Within LDA, the Pt1 Si1 Zr1 (110) surface (space group F-43m) (8.6 Å thick film) (remark: doubtful: it includes the strain energy of another functional's geometry) is found to have a γ_surf of 2.27 J m⁻².